1. B2NP in P3m1: GFN1-xTB (tight binding) theoretical smallest valence-to-conduction band gap at the same k-point 1.178 eV
2. LiAgTaNbO₆ in R3, uniaxial [1-100] strain of +2%: HSE06@PBE theoretical smallest valence-to-conduction band gap at the same k-point 4.079 eV
3. MoSeTe, sheet: PBEsol theoretical smallest valence-to-conduction band gap at the same k-point 1.373 eV
4. BeCdNCl in P3m1, under 20 GPa: PBEsol theoretical smallest valence-to-conduction band gap at the same k-point 0.547 eV